Calculations on a neutral As vacancy (VAs) (site 1 of 3) in In$_8$As$_7$Sb (space group P$\bar{4}$m2, #115) (32-atom cell, from the pure elements) with GGA-PBEsol yield a formation enthalpy of 2.5 eV.
With PBEsol+SOC, we obtain for YCoGe (space group P4/nmm, #129) a density of electronic states g(E) within roughly 0.4 eV on either side of the Fermi level of 0.908 states/eV per atom.
With optB88-vdW, we obtain for the (110) surface of BaLa2Zn3 (space group P4/mmm) (8.0 Å film) a density of electronic states g(E) within roughly 0.2 eV on either side of the Fermi level of 0.934 states/eV per atom.
With HSE, we obtain for the (10-10) surface of YPd2Si (space group P63/mmc) (3.7 Å film) a density of electronic states g(E) within roughly 0.2 eV on either side of the Fermi level of 0.351 states/eV per atom.
Calculations on a neutral Cu vacancy in CaCuIn4 (space group P21/m) (24-atom cell) with HSE yield a density of electronic states g(E) within roughly 0.4 eV on either side of the Fermi level of 0.275 states/eV per atom.
Calculations on Cu$_2$Al$_3$ (space group P$\bar{3}$m1, #164) with DFT-LDA yield a density of electronic states g(E) within roughly 0.4 eV on either side of the Fermi level of 0.265 states/eV per atom.
With TM, we obtain for a (100) film of Ba2Au5Ga (about 10 Å thick (on the ordered crystal's own axes), with Ag for the outermost Au) a workfunction of 3.5 eV.
Calculations on a CsClF$_6$(11$\bar{2}$0) slab (space group R$\bar{3}$m, #166) (14.3 Å film) with HSEsol yield a calculated smallest direct gap of 4.088 eV.
With r²SCAN+rVV10, we obtain for substitutional Ge on the P site (GeP) in H$_2$MnP$_2$O$_7$ (space group C2/c, #15) (1 in 8) a total magnetic moment per cell of 19 Bohr magnetons and a maximum local spin moment of 4.316 Bohr magnetons.
With mTASK, we obtain for the (11-20) surface of In2Al2NP3 (space group P3m1) (7.7 Å film) a calculated smallest direct gap of 2.188 eV.
With r²SCAN, we obtain for neutral antisite Se on the Sn sublattice (SeSn) in LaSnSe (space group I4/mmm, #139) (30-atom cell) a density of electronic states g(E) within roughly 0.4 eV on either side of the Fermi level of 0.407 states/eV per atom.
Calculations on a Li$_4$IrO$_5$(001) slab (space group I4/m, #87) (7.8 Å film) with HSE yield a workfunction of 5.1 eV.